Calculated properties

According to MS-PBEl, a (10-10) slab of IrRu2Sc3 (thickness ≈ 8 Å, indexed as {211} in the underlying cubic cell, Pt substituted for the outermost Ir) has a workfunction of 3.53 eV.
At the mBEEF level, AmSb (R-3m) shows a density of states within about 0.4 eV of the Fermi energy of 1.929 states/eV per atom and a max. atomic spin moment ms of 6.634 μ_B.
According to LDA, orthorhombic ordered In0.4Ga0.2Al0.4As(010) (Imm2) (6.2 Å thick film) (remark: doubtful: it includes the strain energy of another functional's geometry) has a specific surface energy of 0.83 J/m².
According to SOGGA, a neutral Ti interstitial in Ti5Pd (P4/mmm) (24-atom cell) has a density of states within about 0.4 eV of the Fermi energy of 1.157 states/eV per atom.